Computed values

Compound, Symmetry, Theory, Result
Ni5Cu, P4/mmm, DFT-HSE06, density of states within about 0.2 eV of the Fermi level 0.413 states/eV per atom; spin polarisation near the Fermi level -48.38 %; largest spin moment on one atom 1.012 μB
triclinic Re2SSe3, P-1, HISS, calculated smallest direct gap 1.937 eV
tetragonal BaZnIn3, I4mm, DFT-PBEsol, density of states within about 0.4 eV of the Fermi level 0.365 states/eV per atom
cubic Mn4Rh8AlSi3, Pm-3m, DFT-PBEsol, net magnetic moment 1.14 μB/atom